DFT results

Formula	Space group	Case	Functional	Remark	Result
4H-silicon carbide	P63mc, no. 186	Ti_i center, total magnetization (μB): 3 for q = +1, 2 for q = 0	HISS + one-dimensional multiphonon theory with HSE06 coupling	the spin is unsure; from an extrapolated curve; such values missed their lab check badly, and real capture can be far faster	direct multiphonon capture cross-section at 300 K (electron capture at charge +1) 1.5e-14 cm²
gaseous GeN	-	name: germanium mononitride	B2GP-PLYP-D3(BJ)//ωB97X-D3(BJ)	not checked against measurements; spin-contaminated	vertical ionization energy 9.58 eV; adiabatic ionization energy 9.21 eV; vertical electron affinity 3.18 eV; adiabatic electron affinity 3.16 eV
V2IrB2	Pnnm, no. 58	geometry optimized at the r²SCAN level, axis convention c < a < b	LAK	-	ballistic conductance per area (across the (001) plane) 0.669 ×10¹⁵ S/m²; ballistic conductance per area (across the (100) plane) 0.440 ×10¹⁵ S/m²; ballistic conductance per area (across the (010) plane) 0.527 ×10¹⁵ S/m²; ballistic conductance per area (across the (110) plane) 0.459 ×10¹⁵ S/m²; ballistic conductance per area (across the (101) plane) 0.637 ×10¹⁵ S/m²; ballistic conductance per area (across the (011) plane) 0.661 ×10¹⁵ S/m²
Ti3SiC2	P63/mmc	Ru migration by the vacancy mechanism, on Si's site, paired with a vacancy of Si	r²SCAN	this method missed its lab check; a lower path may be missing; diffusion in real samples may be far faster	activation energy of diffusion with equilibrium vacancies (against bulk Si) 2.79 eV